| Crystal | Symmetry | Method | Density of states within about 0.2 eV of the Fermi level [states/eV per atom] |
|---|---|---|---|
| Pt2SnTe6 | P-3m1 | r²SCAN+D3(BJ) | 0.444 |